Calculated properties

## EtSH adsorbed on bare zinc-blende ZnS(110), coverage 0.82 per nm², intact
r2SCAN+rVV10 results
shortest S-Zn bond length between adsorbate and surface: 2.44 Å